Computed values

compound & symmetry & case & method & remark & result \\
\hline
CuAl2 & I4/mcm & stoichiometric crystal & r2SCAN + transition-state theory with r2SCAN vibrations & this method missed its lab check on diffusion in compounds; a lower path may exist & E$_a$(Al, ∥ c, 300 °C) for net transport, non-tracer 1.79 eV; lg D of Al parallel to c at 100 °C, mass-transport diffusivity rather than tracer diffusivity, D in cm² s⁻¹ -25.7; lg D of Al parallel to c at 300 °C, mass-transport diffusivity rather than tracer diffusivity, D in cm² s⁻¹ -17.3; lg D of Al parallel to c at 400 °C, mass-transport diffusivity rather than tracer diffusivity, D in cm² s⁻¹ -15.0; frequency factor D$_0$ for net transport of aluminum along c, as distinct from tracer diffusion 0.03 cm²/s; activation volume for net-transport (non-tracer) diffusion of Al along the c axis 1.12 atomic volumes \\
orthorhombic Ni$_5$Al$_3$ intermetallic & Cmmm, orthorhombic & 0.2 atomic percent excess nickel, in the setting with a shorter than b & RPBE + transition-state theory with r2SCAN vibrations & the same calculation in r2SCAN missed its lab check on diffusion in compounds; a lower path may exist & -d ln D/d(1/k$_{BT}$) at 300 °C, D being the net-transport (not tracer) diffusivity of Al along b 3.00 eV; log₁₀(D$_b$ / cm² s⁻¹) for net Al transport at 100 °C (non-tracer) -41.7; log₁₀(D$_b$ / cm² s⁻¹) for net Al transport at 300 °C (non-tracer) -27.6; log₁₀(D$_b$ / cm² s⁻¹) for net Al transport at 400 °C (non-tracer) -23.7 \\
HfAl & Cmcm & stoichiometric crystal & r2SCAN + transition-state theory with r2SCAN vibrations & this method missed its lab check on diffusion in compounds; a lower path may exist & E$_a$(Al, ∥ c, 300 °C) for net transport, non-tracer 3.32 eV; lg D of Al parallel to c at 100 °C, mass-transport diffusivity rather than tracer diffusivity, D in cm² s⁻¹ -45.9; lg D of Al parallel to c at 300 °C, mass-transport diffusivity rather than tracer diffusivity, D in cm² s⁻¹ -30.3; lg D of Al parallel to c at 400 °C, mass-transport diffusivity rather than tracer diffusivity, D in cm² s⁻¹ -25.9; frequency factor D$_0$ for net transport of aluminum along c, as distinct from tracer diffusion 0.09 cm²/s; activation volume for net-transport (non-tracer) diffusion of Al along the c axis 0.69 atomic volumes \\
trigonal Pt$_2$Al$_3$ intermetallic & P$\bar{3}$m1, trigonal & off-stoichiometric, +0.2 at.% Al & PBEsol + transition-state theory with r2SCAN vibrations & the same calculation in r2SCAN missed its lab check on diffusion in compounds; a lower path may exist & E$_a$(Al, ∥ c, 300 °C) for net transport, non-tracer 1.14 eV; lg D of Al parallel to c at 100 °C, mass-transport diffusivity rather than tracer diffusivity, D in cm² s⁻¹ -18.2; lg D of Al parallel to c at 300 °C, mass-transport diffusivity rather than tracer diffusivity, D in cm² s⁻¹ -12.8; lg D of Al parallel to c at 400 °C, mass-transport diffusivity rather than tracer diffusivity, D in cm² s⁻¹ -11.3 \\
hexagonal Al$_5$W intermetallic & P6$_3$22, hexagonal & stoichiometric composition & r2SCAN + transition-state theory with r2SCAN vibrations & this method missed its lab check on diffusion in compounds; a lower path may exist & activation energy for net-transport (non-tracer) diffusion of Al in the basal plane at 300 °C 2.08 eV; log10[D_Al (cm² s⁻¹)] for net mass transport, not tracer diffusion, at 100 °C, ⊥ c -29.4; log10[D_Al (cm² s⁻¹)] for net mass transport, not tracer diffusion, at 300 °C, ⊥ c -19.6; log10[D_Al (cm² s⁻¹)] for net mass transport, not tracer diffusion, at 400 °C, ⊥ c -16.9; in-plane (basal) D$_0$ for net mass transport of Al, non-tracer 0.05 cm²/s; activation volume for Al diffusion perpendicular to the c axis, net transport rather than tracer 0.82 atomic volumes \\
orthorhombic Al$_3$Ni intermetallic & Pnma, orthorhombic & off-stoichiometric, +0.2 at.% Al & r2SCAN + transition-state theory with r2SCAN vibrations & this method missed its lab check on diffusion in compounds; leaves out a mechanism that could be faster; a lower path may exist & -d ln D/d(1/k$_{BT}$) at 300 °C, D being the net-transport (not tracer) diffusivity of Al along b 2.14 eV; log₁₀(D$_b$ / cm² s⁻¹) for net Al transport at 100 °C (non-tracer) -30.5; log₁₀(D$_b$ / cm² s⁻¹) for net Al transport at 300 °C (non-tracer) -20.4; log₁₀(D$_b$ / cm² s⁻¹) for net Al transport at 400 °C (non-tracer) -17.6; pre-exponential D$_0$ for net mass transport of Al along [010], non-tracer 0.02 cm²/s; b-axis diffusion activation volume of Al for net transport, not tracer diffusion 0.08 atomic volumes \\
orthorhombic ZrAl intermetallic & Cmcm, orthorhombic & off-stoichiometric, +0.2 at.% Zr & RPBE + transition-state theory with r2SCAN vibrations & the same calculation in r2SCAN missed its lab check on diffusion in compounds; a lower path may exist & -d ln D/d(1/k$_{BT}$) at 300 °C, D being the net-transport (not tracer) diffusivity of Al along b 3.17 eV; log₁₀(D$_b$ / cm² s⁻¹) for net Al transport at 100 °C (non-tracer) -46.3; log₁₀(D$_b$ / cm² s⁻¹) for net Al transport at 300 °C (non-tracer) -31.4; log₁₀(D$_b$ / cm² s⁻¹) for net Al transport at 400 °C (non-tracer) -27.2 \\
trigonal Ni$_2$Al$_3$ intermetallic & P$\bar{3}$m1, trigonal & off-stoichiometric, +0.2 at.% Ni & r2SCAN + transition-state theory with r2SCAN vibrations & this method missed its lab check on diffusion in compounds; leaves out a mechanism that could be faster; a lower path may exist & activation energy for net-transport (non-tracer) diffusion of Al in the basal plane at 300 °C 3.36 eV; log10[D_Al (cm² s⁻¹)] for net mass transport, not tracer diffusion, at 100 °C, ⊥ c -47.8; log10[D_Al (cm² s⁻¹)] for net mass transport, not tracer diffusion, at 300 °C, ⊥ c -31.9; log10[D_Al (cm² s⁻¹)] for net mass transport, not tracer diffusion, at 400 °C, ⊥ c -27.5; in-plane (basal) D$_0$ for net mass transport of Al, non-tracer 0.004 cm²/s; activation volume for Al diffusion perpendicular to the c axis, net transport rather than tracer 1.39 atomic volumes \\